HSE06 predicts that Ga2In3MgO8 in Imm2 has a formation energy of -1.8 eV/atom.

HSE06 predicts that AlInSbBi in Pmm2 (-1.6% biaxial strain in the (010) plane) has a volume of 33 Å³/atom.

PBEsol predicts that A15 GaV3 (on the lattice of V3Al) (remark: doubtful) has a largest spin moment on one atom of 0.004 μB and a spin polarisation near the Fermi level of -1.88 %.

r2SCAN+SOC predicts that γ-TiAl in P4/mmm has a volume of 16 Å³/atom.

PBEsol gives LaPtNiAl in R3m (remark: without LO-TO splitting) a highest zone-center phonon of 337 cm-1.

r2SCAN predicts that PtPdCo2Ni2 in Imm2 has a density of states within about 0.4 eV of the Fermi level of 1.031 states/eV per atom, a spin polarisation near the Fermi level of -74.79 %, a highest zone-centre vibration of the computed cell of 406.8 cm⁻¹ and a largest spin moment on one atom of 2.104 μB.

r2SCAN predicts that Mg3Hg2S3Te2 in R3m has a volume of 28 Å³/atom.

HSE06 gives Mg2HgZn5Te8 in P3m1 (remark: without LO-TO splitting) a highest zone-center phonon of 292 cm-1.